tetragonal (P42/nmc) HfO2 with Mg on 3.12% of the cation sites and Nb on 6.25% of the cation sites, stress-free, one quasi-random Hf29Nb2MgO64 cell | HSE06 hybrid DFT (remark: the same calculation in r2SCAN+rVV10 missed its lab check; the tetragonal cell is distorted, and is tetragonal only on average; the cell is held, and may deform if free; functionals disagree widely) | average low-frequency dielectric constant at constant strain 26.6 | minimum principal value of the static relative permittivity tensor at fixed strain 16.4 | intermediate principal static dielectric constant at constant strain 29.3 | ε_max^S (static, largest principal value) 33.9